We ran r2SCAN on the gallium bismuth phosphide Ga2BiP (I-42d) and found that its cell volume per atom is 25.3 Å³ per atom.
When the lithium lanthanum silver sulfide LiLa20Ag3S32 (I-4) is calculated with r2SCANh, the cell volume per atom is 23.7 Å³ per atom.